Computed values

monoclinic Ge1 Sc5 Se5 in C2/m, no. 12 by r2SCAN => crystallographic density D$_x$ 4.73 g cm⁻³, energy relative to competing phases -18 meV/atom, cohesive energy 5.12 eV atom⁻¹, density of states at the Fermi level 0.23 per eV per atom
NaGd2Te3 in Immm by r2SCAN => crystallographic density D$_x$ 6.44 g cm⁻³, energy relative to competing phases 20 meV/atom, cohesive energy 4.21 eV atom⁻¹, density of states at the Fermi level 0.39 per eV per atom
tetragonal Bi2 K1 O6 Sr1 in I$\bar{4}$2m, no. 121 by r2SCAN => crystallographic density D$_x$ 7.09 g cm⁻³, energy relative to competing phases 16 meV/atom, cohesive energy 4.06 eV atom⁻¹, density of states at the Fermi level 0.09 per eV per atom
cubic In5 S8 Zn1 in F$\bar{4}$3m, no. 216 by r2SCAN+rVV10 => crystallographic density D$_x$ 4.74 g cm⁻³, energy relative to competing phases 42 meV/atom, cohesive energy 3.58 eV atom⁻¹, density of states at the Fermi level 0.20 per eV per atom
B20 CoSi by r2SCAN => crystallographic density D$_x$ 6.88 g cm⁻³, energy relative to competing phases -104 meV/atom, cohesive energy 5.16 eV atom⁻¹, density of states at the Fermi level 0.14 per eV per atom; vs experiment: density 6.5 g/cm³ (B20)
monoclinic Pd3 Sn4 in C2/m, no. 12 by r2SCAN => crystallographic density D$_x$ 9.15 g cm⁻³, energy relative to competing phases 8 meV/atom, cohesive energy 4.04 eV atom⁻¹, density of states at the Fermi level 0.32 per eV per atom
hexagonal Ho1 In1 Pt1 in P$\bar{6}$2m, no. 189 by r2SCAN => crystallographic density D$_x$ 12.34 g cm⁻³, energy relative to competing phases -66 meV/atom, density of states at the Fermi level 0.78 per eV per atom
rhombohedral Al2 C2 N1 Ti5 in R$\bar{3}$m, no. 166 by r2SCAN => crystallographic density D$_x$ 4.28 g cm⁻³, energy relative to competing phases 7 meV/atom, cohesive energy 6.10 eV atom⁻¹, density of states at the Fermi level 0.41 per eV per atom
C36 ZrFe$_2$ in P6$_3$/mmc, no. 194 by r2SCAN => crystallographic density D$_x$ 7.50 g cm⁻³, energy relative to competing phases -79 meV/atom, cohesive energy 5.20 eV atom⁻¹, density of states at the Fermi level 0.61 per eV per atom; vs experiment: ZrFe2 (C15 Laves, Fd-3m): density 7614 kg/m³, or 7.614 g/cm³ (polycrystal, X-ray density)
Rb2GeS3 in C2/m by r2SCAN => crystallographic density D$_x$ 3.03 g cm⁻³, energy relative to competing phases -29 meV/atom, cohesive energy 3.49 eV atom⁻¹
monoclinic B4 Ba2 Se13 in P2$_1$/c, no. 14 by r2SCAN => crystallographic density D$_x$ 4.61 g cm⁻³, energy relative to competing phases -9 meV/atom, cohesive energy 3.92 eV atom⁻¹
Ta6W5Fe in Immm by r2SCAN => crystallographic density D$_x$ 17.34 g cm⁻³, energy relative to competing phases 39 meV/atom, cohesive energy 7.75 eV atom⁻¹, density of states at the Fermi level 0.53 per eV per atom
tetragonal Mg1 Ni2 Pr2 in P4/mbm, no. 127 by r2SCAN => crystallographic density D$_x$ 6.34 g cm⁻³, energy relative to competing phases -10 meV/atom, density of states at the Fermi level 0.67 per eV per atom
monoclinic Ag1 Ga1 Mg1 Se3 in Cm, no. 8 by r2SCAN+rVV10 => crystallographic density D$_x$ 4.84 g cm⁻³, energy relative to competing phases 35 meV/atom, cohesive energy 3.48 eV atom⁻¹
Hf6CN5 in C2/m by r2SCAN => crystallographic density D$_x$ 13.58 g cm⁻³, energy relative to competing phases 11 meV/atom, cohesive energy 7.60 eV atom⁻¹, density of states at the Fermi level 0.25 per eV per atom
MgTi3Co4 in Im-3m by r2SCAN => crystallographic density D$_x$ 6.34 g cm⁻³, energy relative to competing phases 43 meV/atom, cohesive energy 4.60 eV atom⁻¹, density of states at the Fermi level 0.38 per eV per atom
Ba6CeO8 in Fm-3m by r2SCAN => crystallographic density D$_x$ 5.58 g cm⁻³, energy relative to competing phases 21 meV/atom, cohesive energy 5.56 eV atom⁻¹
orthorhombic Pd5 Sn1 Te2 in Pbam, no. 55 by r2SCAN => crystallographic density D$_x$ 10.16 g cm⁻³, energy relative to competing phases 162 meV/atom, cohesive energy 3.82 eV atom⁻¹, density of states at the Fermi level 0.39 per eV per atom
orthorhombic Ac1 In4 Pt2 in Pnma, no. 62 by r2SCAN => crystallographic density D$_x$ 11.14 g cm⁻³, energy relative to competing phases 9 meV/atom, cohesive energy 4.25 eV atom⁻¹, density of states at the Fermi level 0.36 per eV per atom
orthorhombic Al1 In2 N3 in Cmc2$_1$, no. 36 by r2SCAN+rVV10 => crystallographic density D$_x$ 6.09 g cm⁻³, cohesive energy 4.49 eV atom⁻¹
Gd2ZrO5 in Pnma by r2SCAN => crystallographic density D$_x$ 6.82 g cm⁻³, energy relative to competing phases 54 meV/atom, cohesive energy 7.20 eV atom⁻¹
tetragonal Co1 Ir3 in I4/mmm, no. 139 by PBEsol => crystallographic density D$_x$ 20.03 g cm⁻³, energy relative to competing phases 6 meV/atom, density of states at the Fermi level 1.21 per eV per atom
monoclinic Cl1 S1 Sr1 in C2/m, no. 12 by r2SCAN+U => crystallographic density D$_x$ 1.93 g cm⁻³
hexagonal Al3 Cu1 Si2 Y3 in P$\bar{6}$2m, no. 189 by r2SCAN => crystallographic density D$_x$ 4.51 g cm⁻³, energy relative to competing phases 4 meV/atom, cohesive energy 4.73 eV atom⁻¹, density of states at the Fermi level 0.38 per eV per atom